Formula, Case, Theory, Remark, Result
Ti₃AlC(111)/Cr₂O₃(0001) junction, -, r²SCAN+rVV10, -, shortest nearest-neighbour distance across the interface 2.08 Å; interface dipole potential 1.43 eV
CdTa/ZrO₂ gate stack, -, DFT-r2SCAN, a learned potential made the glass, workfunction of the detached gate metal 3.884 eV; ideal work of separation with unrelaxed surfaces 1.034 J m⁻²
orthorhombic BaTiO₃(100)/HfPdSn(100), -, r²SCAN+rVV10 with HSE06 band edges, -, valence band offset of BaTiO₃ with respect to HfPdSn -3.41 eV; conduction band offset of BaTiO₃ with respect to HfPdSn -0.47 eV
Pm-3m HoMg(100) on P-4m2 AlGaAs2(001) [zincblende (100)], -, r²SCAN+rVV10, -, shortest nearest-neighbour distance across the interface 2.58 Å; interface dipole potential -1.17 eV
"GaPSb (Sb content 81.25%)/InAs heterojunction, (001) orientation, at the in-plane lattice constant of InAs", -, HSE06 + SOC, -, conduction band offset of InAs with respect to GaP₀.₁₈₇₅Sb₀.₈₁₂₅ -0.728 eV; valence band offset of GaP₀.₁₈₇₅Sb₀.₈₁₂₅ with respect to InAs 0.514 eV; calculated energy gap of GaP₀.₁₈₇₅Sb₀.₈₁₂₅ 0.515 eV; calculated energy gap of InAs 0.300 eV
CdSiAs₂(110)/AgAlS₂(110), -, r²SCAN+rVV10 with HSE06 band edges, this method missed its lab check, valence band offset of CdSiAs₂ with respect to AgAlS₂ 1.14 eV; conduction band offset of CdSiAs₂ with respect to AgAlS₂ -0.60 eV
Fm-3m LiI(110) on P2/c ScTaO4(110), -, r²SCAN+rVV10 with HSE06 band edges, -, valence band offset of LiI with respect to ScTaO₄ 2.23 eV; conduction band offset of LiI with respect to ScTaO₄ 1.40 eV
GaN(0001) contacted by Re₂P, -, DFT-r2SCAN, -, γ_int 1.87 J m⁻²
AgYTe₂(100) contacted by TiAl₃(001), -, r²SCAN+rVV10 with HSE06 band edges, this method failed a lab check: a barrier's change between two metals on one substrate, Schottky barrier to the conduction band 0.97 eV; Schottky barrier to the valence band 0.47 eV
"interfacial antimony impurity on silicon lattice sites, PdSi(001) on Si(111)", 1.3×10¹⁴ per cm², DFT-HSE06, an idealized interface; the same calculation in r2SCAN failed its lab check, "electron Schottky barrier height shift, doped minus undoped -0.08 eV"
Mo(111)/YOF(0001) junction, -, r²SCAN+rVV10, -, shortest nearest-neighbour distance across the interface 2.31 Å; interface dipole potential 1.05 eV
P₀.₈Al₀.₂O₁.₆₇N₀.₄₂–GaN interface, -, DFT-r2SCAN, a learned potential made the glass, insulator density 2.141 g/cm3; insulator ε∞ 2.234